Simulation summary

[r2SCAN+rVV10] cluster of 4 magnesium atoms on hydroxylated monoclinic HfO2(-111) with terminal and bridging OH densities of 2.3 and 2.3 per nm², most stable cluster geometry obtained, surface reaction not included (remark: this method missed its lab check): Eb/n relative to isolated adatoms (positive = attractive) = 0.39 eV, adatom detachment energy (one atom, final state an isolated adatom) = 0.60 eV, formation energy per atom with respect to bulk metal = 0.58 eV, cluster binding energy per atom with respect to atoms in vacuum (> 0 if bound) = 1.24 eV, reaction energy for dissociation into adsorbed fragments of 2 and 2 atoms = 0.15 eV
[RPBE//rev-vdW-DF2] dissociation of adsorbed Al(CH3)3Cl into adsorbed Al(CH3)2Cl and CH3 on Al/Cu-terminated η2-CuAl(001) (axis setting b < c < a) (remark: further bonds break past the saddle): activation barrier relative to the adsorbed reactant = 0.39 eV
[PBE0-D3(BJ) on r2SCAN+rVV10 geometries] a-WO3, reaction W-O + H2 → W-H + H-O of one molecule with one W-O bond, at one 1.7 Å bond picked for a low product, with the attacked W bonded to 4 O, and the leaving O to 1 W (remark: barely checked against measurements; a learned potential made the glass; its cells are open ones, with large voids; probably about 0.2 eV too low, to judge by coupled cluster on molecules; the search is unsure in glasses with a metal; reducing the cations instead may be far more favourable; the attacked bond doesn't fully break): transition state energy ETS (referenced to the free gas and pristine glass) = 1.28 eV, transition-state energy above the molecule's lowest state beside the bond = 1.40 eV
[LAK with a full core hole on r2SCAN geometries] amorphous InGaO_x (In/Ga = 1/5), O atom (neighbours Ga at 1.88 Å (which has 5 O), Ga at 1.91 Å (5 O), Ga at 1.95 Å (5 O)), pristine, quenched model 8, 1 eV broadening, energies calibrated against the measured ZnO peak (remark: such values missed their lab check; a learned potential made the glass): leading-edge position of the O K-edge XAS at σ_abs = 0.25 Mb = 532.35 eV, O K-edge XAS centroid (528–548 eV) = 539.19 eV, energy of the 1st of 3 peaks in the oxygen K-edge X-ray absorption spectrum = 534.5 eV, energy of the 2nd of 3 peaks in the O K-edge XANES = 539.0 eV, O K-edge XAS peak energy E_peak (3rd of 3) = 542.9 eV
[DD-r2SCAN] TeZn, Zn monovacancy (V_Zn), μ_tot(q = -1) = 1 μB, μ_tot(q = -2) = 0 μB (remark: from an extrapolated curve; such barriers missed their lab check, and real ones can be far lower): hole capture barrier Eb (classical, CCD, initial charge state q = -2) = 0.53 eV, ΔEb for h⁺ capture (Marcus), initial charge state -2 = 0.32 eV
[r²SCAN] hexagonal La2O3, Ge atom occupying a La lattice site (Ge_La), net charge -3 e: Bader charge of one O atom 2.2 Å from the defect center = -1.37 e, Bader charge of one O atom 2.4 Å from the defect center = -1.40 e, Bader charge of one O atom 2.7 Å from the defect center = -1.34 e, Bader charge of one O atom 3.0 Å from the defect center = -1.34 e, Bader charge of one O atom 3.3 Å from the defect center = -1.42 e, q_Bader(O) averaged over 2 atoms 3.4 Å from the defect center = -1.40 e
[DD-r2SCAN] CdTe, P atom occupying a Te lattice site (P_Te), most stable geometry for each charge state (remark: not checked against measurements): one third of the trace of the isotropic elastic dipole tensor, Tr(P)/3, in the -1 charge state with the Fermi energy at the valence-band edge (positive if the defect expands the lattice) = -6.1 eV
[r2SCAN+rVV10] a shorted capacitor of tetragonal (P4mm) PbZr0.5Ti0.5O3 (001) between TiN(001) electrodes, 17 cation planes thick, ending in (Zr,Ti)O2, ordered alloy, rock-salt TiN strained to fit the film, abrupt single-domain model (remark: not checked against measurements): mean out-of-plane polar cation–anion displacement δz in the bulk crystal = 0.42 angstrom
[TASK on r2SCAN geometries] MgZnO2 (Pmc21) with Hf on 6.25% of the Mg sites (1.3×10²¹ cm⁻³), ordered alloy, periodic array of neutral dopants, at the undoped r2SCAN lattice, no spin-orbit coupling (remark: not checked against measurements): band velocity at the Fermi surface normalized to the undoped band's (corrected for the dopant array's band folding) = 1, retained spectral weight (unfolded band, Fermi surface) = 87 %, Hf band character at EF = 3.2 %, contribution of the replaced host atom to the band at the Fermi surface before doping = 0.4 %
[r²SCAN] amorphous oxide with a metal composition of In:Ga:Zn = 10:1:1, O atom (bonded to 2 In and 1 Ga; 3.17 Å from the defect) at an O vacancy (charge 0; the missing O was bonded to 2 In, 1 Ga and 1 Zn; nearest metals In at 1.4 Å, Ga at 1.7 Å, In at 2.5 Å, Zn at 2.6 Å and In at 3.5 Å) (remark: such values missed their lab check; a learned potential made the glass): NQCC C_Q for ¹⁷O = -3.83 MHz, ηQ = 0.36
[RPBE on rescaled r2SCAN geometries] NbAs (space group I41md), free-standing 0.68 nm thick (112) film, 6 atomic layers, unlike faces with the top one Nb-terminated, with 3.2 H atoms/nm² adsorbed in an ordered layer on the top face (remark: functionals differ widely on its moments): max. site magnetic moment = 0.68 μ_B, lowest site magnetic moment (largest moment taken as positive) = -0.02 μ_B, sum of local magnetic moments per 13-atom cell = 2.16 μ_B
[HSE06 on r2SCAN geometries] amorphous GaZnO_x (Ga/Zn = 1/1), Zn atom (bonded to 4 O; 2.86 Å from the defect) at interstitial H (charge +1; as a hydroxyl; nearest metals Zn at 2.2 Å, Zn at 2.5 Å, Ga at 2.7 Å, Zn at 2.7 Å and Ga at 2.8 Å) (remark: such values missed their lab check; a learned potential made the glass; includes a lasting rearrangement of the glass): C_Q(⁶⁷Zn) = 18.6 MHz
[r2SCAN molecular dynamics] Si(111) with a monolayer of H in on-top sites (one per top-layer Si), recoil ejection of H from the surface, θ = 25° from the outward normal, φ random over open azimuths, highest atom H bound to the surface by 1 H-Si bond, ER = 3.886 eV, 1.15 nm² cell, T = 0 K, one trajectory: ΔE_pot(t = 2.46 fs) = 1.29 eV, ΔE_pot(t = 5.24 fs) = 2.58 eV, ΔE_pot(t = 10.72 fs) = 3.24 eV, ΔE_pot(t = 18.07 fs) = 3.45 eV, ΔE_pot(t = 27.63 fs) = 3.52 eV
[rev-vdW-DF2//r2SCAN+rVV10] O3 adsorbed on the α-quartz SiO2(0001) surface bearing 9.7 F atoms per nm², molecular adsorption, coverage 0.70 nm⁻² (remark: not checked against measurements): ΔE_ads (negative means binding) = -0.15 eV
[r²SCAN] Si2V (space group P6222, #180), He_i migration, at the highest-energy transition state for diffusion along [001], He coordinated by 1 V and 1 Si: closest He-V contact = 1.58 angstrom, closest He-Si contact = 1.84 angstrom, He offset from the nearest ideal Si position = 1.26 angstrom, helium hopping distance = 1.62 angstrom
[r²SCAN] amorphous GaZnO_x (Ga/Zn = 5/1), O atom (bonded to 3 Ga; 3.24 Å from the defect) at an O vacancy (charge 0; the missing O was bonded to 3 Ga; nearest metals Ga at 1.5 Å, Ga at 1.6 Å, Ga at 2.1 Å, Ga at 3.6 Å and Ga at 3.7 Å) (remark: not checked against measurements; a learned potential made the glass; with the core hole its sign may differ): initial-state contribution to the O 1s binding energy shift from the average over O atoms in the defect-free film = 0.59 eV, initial-state oxygen 1s core-electron binding energy minus that of the same atom without the defect = -0.37 eV